Simulation summary

formula, symmetry, theory, result
AlGa₈In₂, P4/mmm, r2SCAN meta-GGA, first-neighbor distance r(Ga–Al) 2.68 Å; closest Ga–Ga contact distance 2.75 Å; first-neighbor distance r(In–Ga) 3.00 Å
C23H13NO2, P21/m, r²SCAN+rVV10, first-neighbor distance r(C–H) 1.08 Å; first-neighbor distance r(C–O) 1.21 Å; first-neighbor distance r(C–N) 1.32 Å; closest C–C contact distance 1.37 Å
VSnMnCl₆, P3̄1c, r²SCAN+U+rVV10, first-neighbor distance r(V–Cl) 2.49 Å; first-neighbor distance r(Mn–Cl) 2.53 Å; first-neighbor distance r(Sn–Cl) 2.84 Å
ScLi₂Cs₃Br₈, P3̄m1, r²SCAN+rVV10, first-neighbor distance r(Li–Br) 2.32 Å; first-neighbor distance r(Sc–Br) 2.64 Å; first-neighbor distance r(Cs–Br) 3.35 Å
IrRuBaSi₂, I4̄m2, r2SCAN meta-GGA, first-neighbor distance r(Ir–Si) 2.36 Å; first-neighbor distance r(Ru–Si) 2.36 Å; first-neighbor distance r(Ba–Si) 3.48 Å
Zn₂SrF₆, C2/m, r2SCAN meta-GGA, first-neighbor distance r(Zn–F) 1.96 Å; first-neighbor distance r(Sr–F) 2.42 Å
SnAgYb, P6̄m2, r2SCAN meta-GGA, first-neighbor distance r(Ag–Sn) 2.76 Å; first-neighbor distance r(Yb–Ag) 3.14 Å; first-neighbor distance r(Yb–Sn) 3.19 Å
MnCs₂Se₂, Ibam, r²SCAN+rVV10, first-neighbor distance r(Mn–Se) 2.55 Å; first-neighbor distance r(Cs–Se) 3.59 Å
Ir₄NiY₂Si₃, P4̄m2, r2SCAN meta-GGA, first-neighbor distance r(Ir–Si) 2.35 Å; first-neighbor distance r(Ni–Ir) 2.42 Å; first-neighbor distance r(Y–Ir) 3.09 Å
SrAg₂Rb₃F₉, C2/m, r2SCAN meta-GGA, first-neighbor distance r(Ag–F) 2.15 Å; first-neighbor distance r(Sr–F) 2.34 Å; first-neighbor distance r(Rb–F) 3.00 Å
InRh₂Hf₂, P4/mbm, r2SCAN meta-GGA, first-neighbor distance r(Hf–Rh) 2.71 Å; first-neighbor distance r(Rh–In) 2.95 Å
GaRh₂As, P2₁/c, r2SCAN meta-GGA, first-neighbor distance r(Rh–As) 2.42 Å; first-neighbor distance r(Rh–Ga) 2.51 Å
BaInSn3, Cmcm, r2SCAN meta-GGA, first-neighbor distance r(In–Sn) 2.87 Å; first-neighbor distance r(Ba–Sn) 3.79 Å
AlPd₃Y₂Ge₄, P4̄m2, r2SCAN meta-GGA, first-neighbor distance r(Pd–Ge) 2.43 Å; first-neighbor distance r(Al–Ge) 2.58 Å; first-neighbor distance r(Y–Ge) 3.07 Å
Li₂K₂SiO₄, P1̄, r2SCAN meta-GGA, first-neighbor distance r(Si–O) 1.61 Å; first-neighbor distance r(Li–O) 1.85 Å; first-neighbor distance r(K–O) 2.63 Å
Ta₅Zr, Cmmm, r2SCAN meta-GGA, closest Ta–Ta contact distance 2.76 Å; first-neighbor distance r(Zr–Ta) 2.90 Å
SrNp2F11, Ibam, r²SCAN+U, first-neighbor distance r(Np–F) 2.12 Å; first-neighbor distance r(Sr–F) 2.49 Å
Mg4Ag3In, P4/mmm, r2SCAN meta-GGA, first-neighbor distance r(Mg–Ag) 2.86 Å; first-neighbor distance r(Mg–In) 2.97 Å
GaInMgCa, F4̄3m, r2SCAN meta-GGA, first-neighbor distance r(Ca–Ga) 3.11 Å; first-neighbor distance r(Ca–In) 3.11 Å; first-neighbor distance r(Mg–In) 3.11 Å
Cu₃Li₄RbF₁₂, Im3̄, r2SCAN meta-GGA, first-neighbor distance r(Cu–F) 1.85 Å; first-neighbor distance r(Li–F) 2.05 Å; first-neighbor distance r(Rb–F) 2.78 Å
SrBr2·2H2O, C2/m, r²SCAN+rVV10, first-neighbor distance r(O–H) 0.97 Å; first-neighbor distance r(H–Br) 2.37 Å; first-neighbor distance r(Sr–O) 2.47 Å
C₄H₆CdO₂S₄, C2/c, r²SCAN+rVV10, first-neighbor distance r(H–C) 1.09 Å; first-neighbor distance r(C–O) 1.32 Å; first-neighbor distance r(C–S) 1.69 Å; first-neighbor distance r(Cd–S) 2.64 Å
LaNi4Ga, P-6m2, r2SCAN meta-GGA, closest Ni–Ni contact distance 2.41 Å; first-neighbor distance r(Ni–Ga) 2.45 Å; first-neighbor distance r(La–Ga) 2.97 Å
Zn₈Ca, I4/mmm, r2SCAN meta-GGA, closest Zn–Zn contact distance 2.59 Å; first-neighbor distance r(Ca–Zn) 2.95 Å
RhNiW, Imm2, r2SCAN meta-GGA, first-neighbor distance r(W–Rh) 2.62 Å; first-neighbor distance r(W–Ni) 2.63 Å
MnMgNa₂F₆, P2₁/c, r²SCAN+U, first-neighbor distance r(Mg–F) 1.98 Å; first-neighbor distance r(Mn–F) 2.10 Å; first-neighbor distance r(Na–F) 2.27 Å
IrNiY₃, C2/m, r2SCAN meta-GGA, closest Ni–Ni contact distance 2.45 Å; first-neighbor distance r(Ni–Ir) 2.66 Å; first-neighbor distance r(Y–Ir) 2.78 Å; first-neighbor distance r(Y–Ni) 2.80 Å
YRh2Sn, I4/mmm, r2SCAN meta-GGA, first-neighbor distance r(Rh–Sn) 2.87 Å; first-neighbor distance r(Y–Rh) 2.87 Å
Y3Co4B4C3, I4/mmm, r2SCAN meta-GGA, first-neighbor distance r(B–C) 1.50 Å; first-neighbor distance r(Co–B) 2.09 Å; first-neighbor distance r(Y–C) 2.46 Å
SnPd₉Mg₂, I4mm, r2SCAN meta-GGA, first-neighbor distance r(Mg–Pd) 2.75 Å; closest Pd–Pd contact distance 2.76 Å; first-neighbor distance r(Pd–Sn) 2.78 Å
Rh₆CrV₃, P2₁/m, r2SCAN meta-GGA, first-neighbor distance r(V–Rh) 2.59 Å; first-neighbor distance r(Cr–Rh) 2.62 Å; closest Rh–Rh contact distance 2.63 Å
MgAg₃K₃Br₈, R3̄m, r²SCAN+rVV10, first-neighbor distance r(Mg–Br) 2.72 Å; first-neighbor distance r(Ag–Br) 2.87 Å; first-neighbor distance r(K–Br) 3.20 Å